First-principles data

At the DFT (r2SCAN) level, In$_4$IrSc$_5$ in P4/mmm, No. 123 shows a net spin magnetisation including spin-orbit coupling of 0.49 μB per formula unit.